formula; space group; case; method; remark; result; experimental value
Al5PSb4; R3m, #160; (0001) plane strained biaxially by +0.5%; r²SCAN+rVV10; -; average electron effective mass 0.18 m₀; -
Hg2Zn2S3Te; R3m; -0.5% biaxial strain in the (11-20) plane; PET-MAD-S 1.6 (machine-learned potential); -; V/N 25 Å3/atom; -
CoNi3; P-6m2, #187; (0001) plane strained biaxially by +1.5%; N12; -; V/N 11 Å3/atom; -
Cu2ZrTe3; P21/m, #11; -; r²SCAN+D3(BJ); doubtful: the gap is so narrow that the bands may be crossed or inverted; calculated direct gap Eg,dir 0.136 eV; -
H6FeO3F3; R3m, #160; -; DFT-HSE06; "not the ground state; doubtful: the result may have an error that comes from the set-up or the analysis"; 50th-percentile optical transition energy 15.39 eV; -
C12H8O4S4; C2221, #20; biaxially strained by +2.4% in the (001) plane, cell otherwise fixed; HSE06+D3(BJ); -; calculated direct gap Eg,dir 2.620 eV; -
CrIn; P4/nmm, #129; -; DFT-HSE06; "not the ground state; doubtful"; V/N 17 Å3/atom; -
zinc-blende MgSe; F-43m; -3% biaxial strain in the (001) plane; DFT-HSE06; -; V/N 26 Å3/atom; -
InAlAsSb; Pmc21, #26; -; DFT-r2SCAN; -; heat of formation -0.3 eV atom⁻¹; -
La3BiSe2; P-3m1, #164; at 1 GPa; LAK; -; electronic DOS in a window of about ±0.2 eV centered on the Fermi energy 0.460 states/eV per atom; -
TaS2; P21/c, #14; -; DFT-HSE06; doubtful; calculated direct gap Eg,dir 0.961 eV; -
WCu2Al; P4/mmm, #123; -; DFT-HSE06; -; θD from the mean sound velocity 414.1 K; -
YFe2S6; P-31m, #162; -; DFT-HSE06; -; magnetization M 0.1 μB/atom; -
L12 VPd3; -; +3% strain applied along the [001] axis; PBEsol+DMFT; -; "highest long-lived on-site d-electron moment in the paramagnetic (PM) phase 1.768 μ_B; maximum instantaneous local moment of a d shell 2.459 μ_B; quasiparticle mass renormalization 2.671"; -
Mo3Te4; R-3, #148; biaxially strained by +1.6% in the (11-20) plane, cell otherwise fixed; r²SCAN0; -; "strain energy per atom 3.464 meV/atom; mean in-plane stress σ∥ (positive = tensile) 1.295 GPa"; -
Mo3Pt5; Pmm2, #25; -; PET-OMat-S (machine-learned potential); -; V/N 16 Å3/atom; -
Cs2IrF6; P-3m1, #164; -; DFT-PBEsol; -; "lattice parameter along the a axis 6.185 Å; c-axis lattice parameter 5.027 Å; theoretical density 5.704 g/cc; average nearest-neighbor distance 2.209 Å"; a = 6.24, c = 5 Å (hexagonal, X-ray powder diffraction)
SeO2; P212121, #19; at 3 GPa; r²SCAN+D3(BJ); -; average electron effective mass 0.75 m₀; -
K2AuAgTe2; C2/m, #12; -; DFT-PBEsol; -; average of the 4 shortest interatomic distances from the Ag site 2.698 Å; -
Mn8Ge; I4/mmm, #139; -; SevenNet-0 (machine-learned potential); -; heat of formation 0.0 eV atom⁻¹; -
TlCu7O4; C2/m; -; DFT-r2SCAN; -; V/N 15 Å3/atom; -
chalcopyrite CdGeAs2; I-42d, #122; (110) plane strained biaxially by +0.75%; DFT-HSE06; -; calculated direct gap Eg,dir 0.476 eV; unstrained CdGeAs2 (chalcopyrite, I-42d): band gap 0.53 eV (298 K)
Sr4Ga6O12S; I-43m; -; DFT (LDA); doubtful: it includes the strain energy of another functional's geometry; heat of formation -2.4 eV atom⁻¹; -
POF; P41212; -; DFT-HSE06; -; calculated direct gap Eg,dir 3.728 eV; -
Ca2Ni3Ga; R-3m, #166; -; DFT-HSE06; -; compression modulus 85 GPa; -
Fe3Se4; C2/m, #12; uniaxial strain ∥ [100]: -3%, transverse dimensions constant; PET-OMat-S (machine-learned potential); -; "strain energy per atom 4.386 meV/atom; applied uniaxial stress (σ > 0 for tension) -2.885 GPa"; -
CoPt2PdSi4; Pm; -; SevenNet-l3i5 (machine-learned potential); -; heat of formation -0.6 eV atom⁻¹; -
Ti4Ru3Al; Pmmm, #47; -; MACE-MPA-0 (machine-learned potential); -; V/N 15 Å3/atom; -
Pb3YTe4; Cmmm; -; rMS-RPBEl; -; V/N 34 Å3/atom; -
ScTi3Si2; Fmm2; -; DFT (LDA); doubtful: it includes the strain energy of another functional's geometry; heat of formation -0.6 eV atom⁻¹; -
AlBNAs; P3m1, #156; -; PET-MAD-S 1.6 (machine-learned potential); -; "elastic stiffness constant C11 130.5 GPa; elastic stiffness constant C12 179.9 GPa; elastic stiffness constant C13 17.12 GPa; elastic stiffness constant C33 99.69 GPa; elastic stiffness constant C44 -85.63 GPa"; -
NaLaTi2O6; P4/mmm; on the lattice of NaLaZr2O6; DFT-r2SCAN; -; "average nearest-neighbor distance 2.214 Å; average of the 6 shortest interatomic distances from the Ti site 2.067 Å"; -